Simulation summary

DFT-PBEsol gives a two-dimensional structure of ordered Sn<sub>0.25</sub>Ge<sub>0.75</sub>O (remark: doubtful: the cell and its end members may not have kept one structure) an energy of mixing from SnO and GeO as such sheets of 0.764 meV/atom.